Computed values

At the r²SCAN level, the (100) facet of Hf-Al-Sn compound Hf<sub>5</sub>AlSn<sub>2</sub> (I4/mcm) (Hf termination above Sn) shows a specific surface energy of 1.75 J/m^2.

According to r²SCAN, the (010) surface of Bi2Ge2O7 (C2/m) (ending in Bi over 2 O) has a specific surface energy of 0.46 J/m^2.

According to r²SCAN, the (110) facet of B20 OsSi (Si termination above OsSi) has a specific surface energy of 2.42 J/m^2.

According to r2SCAN+U+rVV10, the (001) facet of monoclinic MnSO<sub>3</sub>·3H<sub>2</sub>O (a half layer of H termination above a half layer of H and O) has a specific surface energy of 0.39 J/m^2.

At the r²SCAN level, the (100) facet of Eu-Pt-In compound EuPt<sub>4</sub>In (F-43m) (a half layer of Eu termination above 2 Pt) shows a specific surface energy of 1.33 J/m^2.

According to r²SCAN, the (001) facet of Y-Sc compound YSc<sub>2</sub> (C2/m) (Y termination above Sc) has a specific surface energy of 1.10 J/m^2.

At the r²SCAN level, the (100) facet of C15 LaRh<sub>2</sub> (Fd-3m) (a half layer of Rh termination above La) shows a specific surface energy of 1.65 J/m^2.

At the r²SCAN level, the (100) facet of Zn<sub>4</sub>P<sub>6</sub>N<sub>12</sub>Se (I-43m) (a half layer of P termination above 2 Zn) shows a specific surface energy of 2.11 J/m^2.

According to r²SCAN, the (102) facet of Te<sub>2</sub>O<sub>5</sub> (P2<sub>1</sub>) (TeO termination above 3 O) has a specific surface energy of 0.76 J/m^2.

At the r²SCAN level, the (10-11) surface of PbSb2O6-type SrSb2O6 (P-31m) (ending in O over O and Sb) shows a specific surface energy of 0.98 J/m^2.

According to r²SCAN, the (001) facet of vanadium chromium boride VCrB<sub>3</sub> (Cmcm) (VCrB<sub>3</sub> termination above VCrB<sub>3</sub>) has a specific surface energy of 3.53 J/m^2.

At the r2SCAN+rVV10 level, the (111) facet of SrSbSe<sub>2</sub>F (P4/nmm) (a half layer of F termination above SbSe) shows a specific surface energy of 0.46 J/m^2.